Crystal; Symmetry; System; Functional; Remark; Result; experiment
TiSe2; Fd-3m; -; DFT-PBEsol; without LO-TO splitting; ω_max(Γ) 305 cm^-1; -
trigonal In₂Al₄P₃As₃; P3m1; -; DFT-HSE06; -; volume 23.4 Å^3/atom; -
monoclinic KNa₂Sc₃Se₆; Cm; -; DFT-PBEsol; without LO-TO splitting; ω_max(Γ) 287 cm^-1; -
Ti2Mn2Ru; R-3m; -; LDA (VWN); -; magnetic moment per atom 0.80 μB per atom; -
rhombohedral KSmSe₂; R3̄m; pressurized to 1.5 GPa; CHGNet 0.3.0 (machine-learned potential); without LO-TO splitting; ω_max(Γ) 145 cm^-1; -
hexagonal ScTiSnN; P6₃mc; -; DFT-r2SCAN; -; volume 15.5 Å^3/atom; -
rhombohedral NaLi₂MoF₆; R3̄; +1.5% [0001] uniaxial strain; TASK; -; largest atomic spin magnetic moment 2.714 μ_B; -
orthorhombic PdP₂O₆; Pmna; -1.5% [100] uniaxial strain; DFT-r2SCAN; -; theoretical min. direct gap 2.324 eV; -
tetragonal BeAg₂PbSe₄; I4̄; -; DFT-PBEsol; -; incompressibility 57 GPa; -
tetragonal LiIn₂SbTe₂; I4̄m2; ε_biax = -1.5% in the (110) plane; DFT-HSE06; -; theoretical E_gap 1.08 eV; -
hexagonal Sc₃GaO; P6₃/mmc; -; DFT-PBEsol; doubtful; "phonon contribution to the basal-plane electrical resistivity at 300 K 175.7 μΩ cm; ρ_ph(300 K) along c 72.97 μΩ cm; λ 0.586; conduction-electron mean free path at 300 K 2.200 nm"; -
Cu; Fm-3m; +1% biaxial strain in the (110) plane; DFT-r2SCAN; -; "density of states within about 0.2 eV of the Fermi energy 0.287 states/eV per atom; mean carrier speed at the Fermi energy 11.38 10⁵ m/s; orientationally averaged unscreened plasma frequency 9.213 eV; directionally averaged resistivity–mean free path product 6.629 10⁻¹⁶ Ω m²; strain-induced change in total energy 2.203 meV per atom; average in-plane normal stress (+ tensile, − compressive) 2.856 GPa"; unstrained Cu (Fm-3m): plasma energy 9.3 eV (optical constants)
rhombohedral Al₇P₅As₂; R3m; -; DFT-r2SCAN; -; reciprocal of the direction-averaged inverse hole effective mass 0.429 m0; -
trigonal Ba₄B₂O₆BrCl; P3m1; -; DFT-r2SCAN; without LO-TO splitting; ω_max(Γ) 1213 cm^-1; -
hexagonal Hf₄ZnGaC₂; P6̄m2; -; WC; -; density of states within about 0.2 eV of the Fermi energy 0.499 states/eV per atom; -
tetragonal HfTaGe; P4/nmm; -; DFT-PBEsol; -; density of states within about 0.4 eV of the Fermi energy 0.382 states/eV per atom; -
monoclinic KSbO₂; C2/c; -; DFT-PBEsol; without LO-TO splitting; ω_max(Γ) 594 cm^-1; -
rhombohedral Ba₃Ca₃Bi₂SbH₃; R32; -; SCAN+rVV10; -; "reciprocal of the direction-averaged inverse hole effective mass 0.778 m0; BaCaBiH–BaCaSbH mixing energy (P6̄m2 endmembers as reference) 0.491 meV per atom"; -
monoclinic YH₂S₂Cl; P2₁/m; -; DFT-r2SCAN; -; "average high-frequency dielectric constant 3.911; directionally averaged long-wavelength refractive index 1.978"; -
trigonal Zr₂VC₂N; P3̄m1; -; DFT-PBEsol; -; intrinsic resistivity at 300 K 55.1 μΩ cm; -
tetragonal LiCuHgSiS₄; I4̄; -; HISS; -; volume 19.7 Å^3/atom; -
hexagonal CaAl; P6₃/mmc; -; DFT (LDA); doubtful; density of states within about 0.2 eV of the Fermi energy 0.618 states/eV per atom; -
ZnGa2SeSTe2; P1; -1% biaxial strain in the (100) plane; WC; -; theoretical E_gap 1.21 eV; -
monoclinic KRbLaBiSe₄; P2/m; -; WC; doubtful; reciprocal of the direction-averaged inverse hole effective mass 0.701 m0; -
cubic vacancy-ordered double perovskite rubidium hexaiodotellurate; -; -; AM05; -; volume 45.0 Å^3/atom; -
rhombohedral Sc₂Ga₂AlN₅; R3m; -; DFT-HSE06; -; theoretical E_gap 2.55 eV; -
trigonal germanium nitride; P31c; -; HSEsol; -; theoretical min. direct gap 3.829 eV; -
orthorhombic indium monosulfide; Pnnm; ε_biax = -4.5% in the (010) plane; DFT-PBEsol; doubtful: it relaxed to a cell whose proportions differ from the given one's by over 8%; "strain-induced change in total energy 18.00 meV per atom; average in-plane normal stress (+ tensile, − compressive) -2.793 GPa"; -
monoclinic VHgBr₄; C2/m; -; r2SCAN+rVV10; "not the ground state; doubtful: it includes the strain energy of another functional's geometry"; E_form -1.11 eV per atom; -
WMoSiGe3; Cm; -0.5% uniaxial strain along [100]; DFT-r2SCAN; without LO-TO splitting; ω_max(Γ) 355 cm^-1; -
La4Cu4O4SSe3; P4mm; -; WC; -; theoretical min. direct gap 1.451 eV; -
Sc2MoO6; I-42m; -; DFT-PBEsol; -; CBM effective mass 2.46 m0; -